Computed values

At the HSE06 on r2SCAN geometries level, an O atom (bonded to 1 Ga and 2 Zn at 1.82 to 1.94 Å) in amorphous GaZnO_x (Ga/Zn = 1/5) (quenched structure 7, no defects) (remark: such values missed their lab check; a learned potential made the glass) shows a ¹⁷O quadrupole coupling constant (C_Q) of 4.56 MHz.
According to HSE06 on r2SCAN geometries, an O atom (bonded to 4 In; 1.87 Å from the defect) at interstitial H (charge +1; as a hydroxyl; nearest metals In at 2.6 Å, Ga at 2.6 Å, Ga at 2.7 Å, In at 2.9 Å and In at 2.9 Å) in amorphous InGaO_x (In/Ga = 3/1) (remark: such values missed their lab check; a learned potential made the glass; the sign means little, as η is near 1) has a ¹⁷O quadrupole coupling constant (C_Q) of 5.03 MHz.
According to HSE06 on r2SCAN geometries, an O atom (bonded to 1 In and 3 Zn; 2.98 Å from the defect) at an O vacancy with one H 3.6 Å away (charge -1; as H on metal; the missing O was bonded to 3 In and 1 Ga; the metals nearest to the vacant site are Zn at 1.5 Å, Ga at 1.6 Å, In at 2.5 Å, Zn at 2.8 Å and Zn at 3.5 Å) in a-InGaZnO (In:Ga:Zn = 3:1:2) (remark: such values missed their lab check; a learned potential made the glass; it may ionize in a larger cell; metals trap two of the electrons, and in HSE06 such forms are almost never as stable as charge +1) has a ¹⁷O quadrupole coupling constant (C_Q) of 2.14 MHz.
At the DFT-r2SCAN level, an O atom (bonded to 2 Ga and 1 Zn at 1.88 to 1.94 Å) in a-InGaZnO (In:Ga:Zn = 1:4:1) (quenched structure 4, no defects) (remark: such values missed their lab check; a learned potential made the glass; the sign means little, as η is near 1) shows a ¹⁷O quadrupole coupling constant (C_Q) of 3.30 MHz and a quadrupole asymmetry parameter η of 0.94.